DFT results

compound & system & functional & remark & ΔE_uptake of the ligand [eV] \\
\hline
β-ZrF4(100) plus one ZrF4 formula unit & reaction Zr(tfac)2* + F* + Htfac(g) → Zr(tfac)3* + HF(g) (tfac = trifluoroacetylacetonate) at the added Zr atom (originally bonded to 6 F), A = 1.54 nm² per surface cell & RPBE//r²SCAN+rVV10 & not checked against measurements; crowded by its periodic images & 1.18 \\
α-AlF3(11-20) & reaction Al* + F* + C2H6(g) → Al(C2H5)* + HF(g) at a top Al atom (originally bonded to 5 F), A = 1.39 nm² per surface cell & ωB97M-V//r²SCAN+rVV10 & not checked against measurements & 1.78 \\
SnF4(001) & reaction Sn(OCH3)3* + F* + CH3OH(g) → Sn(OCH3)4* + HF(g) at a top Sn atom (originally bonded to 6 F), 1.65 nm² cell & RPBE//r²SCAN+rVV10 & not checked against measurements; a state may be metastable & 0.89 \\
fluorinated monoclinic HfO2(-111), with 18.3 F per nm² & reaction Hf* + F* + C2H6(g) → Hf(C2H5)* + HF(g) at a top Hf atom (originally bonded to 6 F; already out on the surface, 6.3 Å from its lattice site), in a rebuilt form of the surface, 1.31 nm² cell & ωB97M-V//r²SCAN+rVV10 & not checked against measurements; the surface has many rebuilt forms, and lower ones may exist; the surface is metastable, as it has a lower form & 2.32 \\